Calculated properties

Crystal	Case	Theory	Highest occupied orbital energy (1.2 Å apart) [eV]	Highest occupied orbital energy (1.3 Å apart) [eV]	Highest occupied orbital energy (1.4 Å apart) [eV]	Highest occupied orbital energy (1.5 Å apart) [eV]	Highest occupied orbital energy (1.6 Å apart) [eV]	Highest occupied orbital energy (1.8 Å apart) [eV]
neutral P atom interacting with a neutral Sn atom in vacuum	lowest electronic state found	scalar-relativistic r2SCAN	-4.21	-4.53	-4.91	-5.30	-5.67	-6.24